Simulation summary

[PET-OMat-S (machine-learned potential)] SnSi2 in I41/amd, -1.5% biaxial strain in the (001) plane: strain energy per atom = 3.924 meV per atom, mean in-plane normal stress in the tension-positive convention = -1.697 GPa
[GFN1-xTB (tight binding)] Pb3CdTe4 in Pmmm, (001)-plane biaxial strain: +2%: strain energy per atom = 11.21 meV per atom, mean in-plane normal stress in the tension-positive convention = 2.889 GPa
[HSEsol] Al2NP in P3m1, (11-20) in-plane biaxial strain of +1.6%, no out-of-plane cell relaxation: strain energy per atom = 7.833 meV per atom, mean in-plane normal stress in the tension-positive convention = 5.124 GPa
[rVV10] γ-gallium selenide, under +3% shear between [11-20] and [1-100]: strain energy per atom = 2.293 meV per atom, shear component of the stress tensor = 0.955 GPa
[PET-OMat-S+D3(BJ) (machine-learned potential)] Ga3Al2PAs4 in R3m, uniaxially strained by -2.4% along [11-20], zero transverse strain: strain energy per atom = 5.629 meV per atom, uniaxial stress (tension positive) = -3.425 GPa
[SCAN+rVV10] cubic SrTiO3 in Pm-3m, +1.12% shear strain between [110] and [001]: strain energy per atom = 0.612 meV per atom, shear component of the stress tensor = 1.451 GPa
[GGA-PBEsol] In2TiF6 in C2/m, +3% shear strain between [001] and [010]: strain energy per atom = 0.149 meV per atom, shear component of the stress tensor = 0.091 GPa
[r2SCAN+D4] gallium arsenide in P42/mnm, (001)-plane biaxial strain: +1.2%: strain energy per atom = 2.914 meV per atom, mean in-plane normal stress in the tension-positive convention = 1.600 GPa
[PET-OMat-S (machine-learned potential)] D03 trimanganese silicide, -3.6% strain applied along the [001] axis: strain energy per atom = 12.03 meV per atom, uniaxial stress (tension positive) = -9.724 GPa
[r²SCAN] zinc blende beryllium selenide, under +4.5% shear between [001] and [110]: strain energy per atom = 7.645 meV per atom, shear component of the stress tensor = 3.153 GPa
[AM05] ordered MgS0.5Te0.5 in R3m, (0001)-plane biaxial strain: +4.5%: strain energy per atom = 25.87 meV per atom, mean in-plane normal stress in the tension-positive convention = 3.029 GPa
[PET-OMat-S (machine-learned potential)] Ti2BN in Cmcm, under +2.25% shear between [100] and [010]: strain energy per atom = 2.151 meV per atom, shear component of the stress tensor = 3.096 GPa